Calculated properties

Crystal	Space group	System	Method	Result
Pt₄S₂Se₃Te₃	P1	neutral S self-interstitial, supercell of 24 atoms	LDA	density of electronic states g(E) within roughly 0.4 eV on either side of the Fermi level 0.303 states/eV per atom
Sc2In3	P4/m	neutral In vacancy (next to 4 In and 8 Sc), 30-atom cell	TM	density of electronic states g(E) within roughly 0.4 eV on either side of the Fermi level 0.753 states/eV per atom
MgLa2Ni3Sb4	P-4m2	neutral Ni vacancy (5-fold site), 30-atom cell	HSE12s	density of electronic states g(E) within roughly 0.4 eV on either side of the Fermi level 0.286 states/eV per atom
GeSiCSn	Pmm2	N at the C position (next to 4 Sn), 1 in every 8 substituted	r²SCAN	density of electronic states g(E) within roughly 0.4 eV on either side of the Fermi level 0.183 states/eV per atom
B2 ruthenium monosilicide	-	Sc at the Ru position, 1 in every 16 substituted	HSEsol	density of electronic states g(E) within roughly 0.4 eV on either side of the Fermi level 0.215 states/eV per atom
TaPd₉Ga₂	P4/mmm	neutral Pd antisite on the Ga site, supercell of 48 atoms	v2-sregTM	density of electronic states g(E) within roughly 0.4 eV on either side of the Fermi level 0.581 states/eV per atom
Ir₄CoAl₅	P4/mmm	-	PBEsol	density of electronic states g(E) within roughly 0.4 eV on either side of the Fermi level 0.277 states/eV per atom; spin polarisation near the Fermi level 5.08 %; largest local magnetic moment (spin contribution) 0.365 Bohr magnetons
La₂Pd₅P₂	P4/mmm	-	HSE06	density of electronic states g(E) within roughly 0.4 eV on either side of the Fermi level 0.191 states/eV per atom